O8 Ra1 V2 Zr1 [P-3m1, trigonal] by r2SCAN shifted to the HSE06 gap → refractive index extrapolated to infinite wavelength 1.92, high-frequency dielectric constant 3.69, refractive index n (λ = 589 nm) 1.97, double refraction at long wavelengths 0.058, birefringence at 589 nm 0.057, Abbe number V_d 25
Cu4 Ge4 Sc3 [Immm, orthorhombic] by DFT-r2SCAN → bulk modulus B_0 118 GPa
Au1 Ca1 Ga1 In1 [C2/m, monoclinic] by DFT-r2SCAN → hyperbolic spectral bandwidth Δ(ħω) 0.00 eV, mean ε2 over 800–2500 nm (interband only, no Drude term) 33
Cr1 In1 Se3 [P21/m, monoclinic] by r2SCAN+rVV10 → average volume per atom 23 A^3/atom
Al1 La3 Se7 Zn1 [P63, hexagonal] by r2SCAN+rVV10 → G 25.6 GPa, Young's modulus E 66.2 GPa, Poisson coefficient 0.29, crystal density 5.67 g/cm3, incompressibility K 52.9 GPa, universal elastic anisotropy index 0.88
Li2 Pu1 Se4 Tl2 [C2/m, monoclinic] by r2SCAN+rVV10 shifted to the HSE06 gap → refractive index extrapolated to infinite wavelength 2.94, high-frequency dielectric constant 8.62, refractive index n (λ = 589 nm) 3.00, double refraction at long wavelengths 0.287, birefringence at 589 nm 0.419, direct absorption edge (α = 1 μm⁻¹) 1.27 eV
B2 Hf1 Mg2 Rh5 [P4/mbm, tetragonal] by DFT-r2SCAN → Re(ε) at 633 nm 2.8, ε″(633 nm) 19
Ga2TiO5 [C2/c] by DFT-r2SCAN → G 87.9 GPa, Young's modulus E 233 GPa, Poisson coefficient 0.32, crystal density 5.48 g/cm3, incompressibility K 217 GPa, universal elastic anisotropy index 0.16
Cu7 Mn1 [Fm-3m, cubic] by DFT-r2SCAN → G 56.7 GPa, Young's modulus E 151 GPa, Poisson coefficient 0.33, crystal density 8.72 g/cm3, incompressibility K 149 GPa, universal elastic anisotropy index 1.6
In2VF6 [P21/c] by r2SCAN+U shifted to the HSE06 gap → computed absorption edge offset above E_g 0.11 eV, direct absorption edge (α = 10 μm⁻¹) 1.08 eV, direct contribution to the absorption coefficient at 589 nm 0.00 per μm, photovoltaic efficiency limit of a 0.5 μm film from direct optical transitions 20.6 %
In2 S1 Te3 Zn1 [P1, triclinic] by r2SCAN+rVV10 → mean atoms-in-molecules (AIM) charge on Zn 0.67 e, mean atoms-in-molecules (AIM) charge on In 0.93 e, mean atoms-in-molecules (AIM) charge on Te -0.54 e, mean atoms-in-molecules (AIM) charge on S -0.92 e
Ca3 Pt2 Sr2 [C2/m, monoclinic] by DFT-r2SCAN → second-order elastic constant C46 -3.2 GPa
Li1 O12 Pu3 Rb4 [I4/m, tetragonal] by r2SCAN+U → depth of the opposite-spin VBM below the overall VBM 0.46 eV, E_CBM(opposite spin) − E_CBM 0.24 eV
As1 Rh3 Y1 [I4mm, tetragonal] by DFT-r2SCAN → bulk modulus B_0 168 GPa
FrK2VO4 [I-42m] by r2SCAN+U → enthalpy of formation -2.3 eV atom⁻¹
Li1 Na1 O4 Zn3 [Cm, monoclinic] by DFT-HSE06 → computed band gap E_g 3.1 eV